Formula	Space group	Theory	Result
HfLa2Mg	P4/mmm, tetragonal	DFT-r2SCAN	maximum ρλ over the transport axes 26.8 ×10⁻¹⁶ Ω m²
C3Mo2Ta2	C2/m, monoclinic	DFT-r2SCAN	mean Bader charge on tantalum atoms 1.80 e; mean Bader charge on molybdenum atoms 0.89 e; mean Bader charge on carbon atoms -1.79 e